Computed values

formula, space group, system, theory, result
VPSe, Immm, -, BEEF-vdW, density of states within about 0.2 eV of the Fermi level 0.792 states/eV per atom; spin polarisation near the Fermi level 23.63 %; largest spin moment on one atom 0.378 μB
CsScGeBr₃Cl₃, P1, -, DFT-r2SCAN, formation energy -1.79 eV/atom
Ga₂Si₂O₇, C2/m, -, SevenNet-0 (machine-learned potential), volume 10.8 Å³/atom
Zr2NbC3, I4/mmm, -, DFT-PBEsol, "resistivity times mean free path, ρλ (along c) 12.10 10⁻¹⁶ Ω m²"
CdHg₂ZnTe₄, Pmm2, -, r2SCAN0, volume 33.0 Å³/atom
Rb₂NaAsF₆, Fm3̄m, -, DFT-r2SCAN, lattice constant a 8.629 Å; density 3.958 g/cm³; mean distance to the nearest neighbour 2.275 Å
Ga₃Al₃P₄As₂, P3m1, -, WC, hole mass (harmonic mean over directions) 0.244 m_e
MgRuRhSi, F4̄3m, -, SevenNet-0 (machine-learned potential), longitudinal speed of sound in a polycrystal 6.038 km/s; transverse speed of sound in a polycrystal 2.689 km/s; elastic Debye temperature 379.4 K
Cd2Hg3ZnS6, Cm, -, r2SCAN+D4, formation energy -0.58 eV/atom
YTiB4, P6/mmm, on the lattice of YZrB4, DFT-r2SCAN, calculated band gap 0.00 eV
BeCd₄SeTe₄, Imm2, -, DFT-HSE06, calculated smallest direct gap 1.624 eV
Ca3GaN3, P4/mmm, -, DFT-PBEsol, bulk modulus 78 GPa